Within HSE06, La₄YZr₃Bi₂Sb₂ (C2) is found to have a D(E) averaged from about 0.4 eV below to about 0.4 eV above EF of 1.045 states/eV per atom.
Within PBEsol, cubic perovskite LAO is found to have a computed band gap Eg of 3.4 eV. Measurements on LaAlO3 (perovskite) find a band gap of 5.6 eV (d-state bandgap).
Within rev-vdW-DF2, MoV₂C (Cmcm) is found to have a volume per atom of 11 Å3/atom.
Within PBEsol, CsLiHgF₆ (P3̄1m) is found to have a volume per atom of 19 Å3/atom.
NiAs-type niobium monosulfide (at a pressure of 2.5 GPa) was studied in r2SCAN, where its computed band gap Eg equals 0.0 eV.
Ag2Al (Pmmn) (-1% biaxial strain in the (001) plane) was studied in MS0, where its D(E) averaged from about 0.2 eV below to about 0.2 eV above EF equals 0.307 states/eV per atom.
Rb₂TaBr₆ (Fm3̄m) was studied in PBEsol, where its D(E) averaged from about 0.2 eV below to about 0.2 eV above EF equals 0.921 states/eV per atom.
GaSc₇N₈ (R3̄m) was studied in SevenNet-0 (machine-learned potential), where its wavenumber of the lowest-lying optical phonon at the Brillouin zone centre (negative if imaginary) equals 65.09 cm^-1.
Within PBEsol, Pt₃Co₃Ni₄ (P3m1) is found to have a formation energy from the elements of 0.1 eV atom⁻¹.
Within PBEsol, Ca5P8 (C2/m) (+1% biaxial strain in the (001) plane) is found to have a volume per atom of 22 Å3/atom.
Within PBEsol, KLuFeCl6 (P312) is found to have a volume per atom of 28 Å3/atom.
Within HSE06, V₂Ti₄C₃N₃ (P3m1) is found to have a volume per atom of 10 Å3/atom.